Simulation summary

crystal & system & theory & remark & bond distance of the new O–Cu bond in the final state [Å] \\
\hline
CuCl(110) & ligand transfer Cl* + Hhfac → hfac* + HCl, which hands hfac to a top Cu atom (originally bonded to 3 Cl), 1.60 nm² surface cell & r²SCAN+rVV10 & the product has a lower form; the whole slab distorted, so it may not be the real surface & 2.07 \\